Computed values

a-InGaZnO4 model prepared by cooling at 3 K/ps, O atom (bonded to 2 Ga and 1 Zn; 3.61 Å from the defect) at interstitial H (charge +1; as a hydroxyl; nearest metals Ga at 2.3 Å, Zn at 2.4 Å, Zn at 2.5 Å, Ga at 2.6 Å and Zn at 3.2 Å) by DFT (r2SCAN) (remark: not checked against measurements; a learned potential made the glass; without the cell's charged background, about 0.2 eV higher per unit of positive charge; with the core hole its sign may differ) => O 1s binding energy shift in the initial-state approximation, relative to the O mean in the pristine film 0.15 eV, initial-state O 1s core-level binding energy shift relative to the same atom in the defect-free structure 0.11 eV
a-SiO2 (4.1 OH/nm²), reaction O-[C8H11O2Si]* + HfCl4 → O-HfCl3* + [C8H11O2Si]Cl at a full inhibitor layer of trimethoxy(phenyl)silane (bound by SiPh(OMe)3 + H* → SiC8H11O2* + CH4O; 2.1 per nm²), less one molecule per cell,, 1.45 nm² cell by ωB97M-V//r2SCAN+rVV10 (remark: not checked against measurements; one patch of a glass that a learned potential made; the reference layer relaxed to a lower form; the slab has a lower form) => ΔE‡ relative to the separated reactants 0.89 eV, reaction barrier from the adsorbed state 2.34 eV, ΔE_rxn (separated reactants → adsorbed products) 0.01 eV, reaction energy including product desorption, relative to the separated reactants 1.24 eV